With r2SCAN+rVV10, we obtain for the reaction SiH2(g) → SiH2* (addition to dangling bonds; the Si atom bridges the two sites) at neighbouring atoms of two dimers in one row (bare Si and bare Si) on clean Si(001)-(2×1) (A = 2.36 nm² per surface cell) (remark: a structure isn't fully relaxed; one of the step's bonds has already formed) a ZPE(adsorbed state before reaction) − ZPE(separated reactants) of 0.16 eV.

Calculations on the reaction O-AlCl2* + NH3 → O-AlCl(NH2)* + HCl (co-reactant's ligand exchange; following O-H* + AlCl3 → O-AlCl2* + HCl; the grafted Al is bonded to one O and one OH of the surface) on SiO₂(101) surface (α-cristobalite) bearing 4.9 OH/nm² as single silanols (A = 1.63 nm² per surface cell) with r2SCAN+rVV10 yield a ZPE(adsorbed state before reaction) − ZPE(separated reactants) of 0.13 eV and a ΔZPE of reaction (separated reactants → separated products) of -0.09 eV.